Na(110)/baddeleyite-type HfO2(001) stack by r²SCAN+rVV10 with HSE06 band edges -> n-type Schottky barrier 0.97 eV
ZrTe2/ZrSe2 monolayer junction by r²SCAN+rVV10 with HSE06 band edges (remark: this method failed a lab check: a barrier's change between two contacts, against spectra) -> n-type Schottky barrier 0.258 eV, p-type Schottky barrier 0.784 eV
RuAl(110) on SrO-ended SrTiO3(001) (cubic perovskite structure) by r²SCAN+rVV10 with HSE06 band edges -> n-type Schottky barrier 0.82 eV
amorphous Ca0.6Si0.4O1.4/4H-SiC by r²SCAN with hybrid band edges (remark: a learned potential made the glass; this method failed a lab check: barrier for electrons) -> CBO (insulator minus the semiconductor) 0.87 eV